{"formula": "isolated neutral As–Sb atom pair", "case": "lowest electronic state found, the interaction energy over the bare nuclei's repulsion", "xc": "scalar-relativistic r2SCAN", "remark": "not checked against measurements", "screening function χ at an internuclear separation of 0.7 Å": 0.0237, "screening function χ at an internuclear separation of 0.8 Å": 0.0165, "screening function χ at an internuclear separation of 0.9 Å": 0.0114, "screening function χ at an internuclear separation of 1 Å": 0.00782, "screening function χ at an internuclear separation of 1.1 Å": 0.00545, "screening function χ at an internuclear separation of 1.2 Å": 0.00384}